| compound | symmetry | functional | energy spacing of the two uppermost valence bands [eV] |
|---|---|---|---|
| Tl3LaY2S6 | C2/m | r2SCAN+rVV10 | 1.05 |
| Ba4OF6 | P42/nmc | r²SCAN | 0.00 |
| Li3TbY2S6 | C2/m | r²SCAN | 0.08 |
| Cs2CdPdF6 | I4/mmm | r²SCAN | 0.43 |
| RbKSe2 | P-62m | r2SCAN+rVV10 | 0.00 |
| SrPdTe | P63/mmc | r2SCAN+rVV10 | 0.00 |
| BaSrHfS4 | I4mm | r2SCAN+rVV10 | 0.17 |
| BaReO4F | C2/m | r²SCAN | 0.00 |